At the ωB97X-D3(BJ) level, the transition state of the gas-phase ligand exchange Ni(CH2CHCH2)Cp + AlCl3 → NiCpCl + Al(CH2CHCH2)Cl2 (step 1 of the 2-step path with 2S+1 = 1) (remark: spin-contaminated) shows an Al–C distance (bond formed in the reaction) of 2.10 Å and a Mayer bond order for the aluminum–carbon bond established in the course of the reaction of 0.66. According to ωB97X-D3(BJ), gaseous AlMeBr (name: bromo(methyl)aluminium) has an interatomic distance d(Al-C) of 1.962 Å, an interatomic distance d(Al-Br) of 2.276 Å and a Br–Al–C angle of 115 °. According to ωB97X-D3(BJ), the reactant complex of the gas-phase ligand exchange Si(CH3)3(N(CH3)2) + AlCl3 → SiCl(CH3)2(N(CH3)2) + Al(CH3)Cl2 (total electron spin 0) has an Al–C distance (bond formed in the reaction) of 3.50 Å and a Mayer bond order for the aluminum–carbon bond established in the course of the reaction of 0.00. According to ωB97X-D3(BJ), the product complex of the gas-phase ligand exchange Rh(cod)Cp + AlH3 → RhH(cod) + AlH2Cp (singlet; cod: 1,5-cyclooctadiene) has an Al–C distance (bond formed in the reaction) of 2.10 Å and a Mayer bond order for the aluminum–carbon bond established in the course of the reaction of 1.36.